crystal  space group  case  method  isomer shift against Ir metal (Ir) [mm/s]
IrSSb  Pca21  193Ir Mössbauer spectrum  DFT (r2SCAN)  -0.72